{"compound": "AlH3(NEtMe2) adsorbed on bare Cu(111)", "system": "coverage 1.14 per nm², reacted: split into AlC4H13N (on Cu) and H (on Cu), 1 Al-H bond opened", "method": "r²SCAN+rVV10", "remark": "this method missed its lab check; other products may be lower", "reactive adsorption energy from the gas (negative if exothermic) [eV]": -2.15}
{"compound": "OH-terminated amorphous SiO2 (4.1 OH nm⁻²)", "system": "reaction Ru(tmm)(CO)3 → Ru(tmm)(CO)2* + CO (Ru(tmm)(CO)3 = tricarbonyl(trimethylenemethane)ruthenium) at a full inhibitor layer of butyltrihydroxysilane (bound by Si(nBu)(OH)3 + H* → SiC4H11O2* + H2O; 2.8 per nm²), less one molecule per cell,, in-plane cell area 1.45 nm², pressure of the gas 10 Pa", "method": "transition-state theory on ωB97M-V//r²SCAN+rVV10", "remark": "not checked against measurements; one patch of a glass that a learned potential made; the slab has a lower form; with estimated vibrations", "log10 of the forward rate constant from the adsorbed state (s⁻¹) at 250 °C": -2.7}
{"compound": "5-atom Pd cluster on the bare TiN(100) surface", "system": "minimum-energy configuration found, non-reacted with the surface", "method": "r²SCAN+rVV10", "remark": "this method missed its lab check; the program warned about an electronic state", "binding energy per atom relative to isolated adatoms (positive = bound) [eV]": 0.75, "ΔE for detaching one adatom to infinite separation on the surface [eV]": 1.17}
{"compound": "cubic CaF2(110)", "space_group": "Fm-3m", "system": "fluorite-type structure, 15.4 Å slab, with a stepped cut in a cell of 3.84 × 10.87 Å, for the F atom 1.96 Å below the outermost atom", "method": "r²SCAN", "Bader effective charge Q [e]": -0.84, "minimum F-Ca distance [Å]": 2.22}
{"compound": "gas-phase dissociative electron attachment e⁻ + TeMe(NHMe) → Te(NHMe) + CH3⁻", "method": "r²SCAN-D4//ωB97X-D3(BJ)", "remark": "not checked against measurements", "0 K thermochemical limit for the reaction [eV]": 2.02}
{"compound": "gas-phase reaction ZrCp2Cl2 → ZrCp2Cl + Cl", "method": "ωB97M-V//PBE0-D3(BJ)", "remark": "not checked against measurements", "ΔH_r(T = 298 K) [kJ mol⁻¹]": 425.7}
{"compound": "amorphous Ta2O5", "system": "reaction Ta-O + NH3 → Ta-NH2 + H-O of one molecule with one Ta-O bond, at one 2.04 Å bond picked for a low transition state, with the attacked Ta bonded to 6 O, and the leaving O to 2 Ta at an angle of 110° to the bond", "method": "r²SCAN+rVV10", "remark": "a learned potential made the glass; other bonds change too", "ZPE(pre-reaction complex) − ZPE(free molecule) − ZPE(empty glass) [eV]": 0.16}
{"compound": "gas-phase dissociative electron attachment e⁻ + AlMe2(OPh) → AlMe2⁻ + OPh", "method": "ωB97M-V//ωB97X-D3(BJ)", "remark": "not checked against measurements", "0 K thermochemical limit for the reaction [eV]": 3.51}